First-principles data

When an In atom (with a share of the trapped electrons; neighbours O at 2.10, 2.30 and 2.34 Å; nearest metal In at 2.82 Å; 2.56 Å from the defect) at interstitial H (charge -1; as a hydroxyl; nearest metals In at 2.5 Å, In at 2.5 Å, In at 2.6 Å, Zn at 2.9 Å and Ga at 3.1 Å) in non-crystalline InGaZnO4 is calculated with LAK on r2SCAN geometries (remark: such values missed their lab check, which had only other elements; a learned potential made the glass; metals trap two of the electrons, and in HSE06 such forms are almost never as stable as charge +1; includes a lasting rearrangement of the glass), the quadrupole coupling C_Q of ¹¹⁵In is -410 MHz and the field-gradient asymmetry η is 0.16.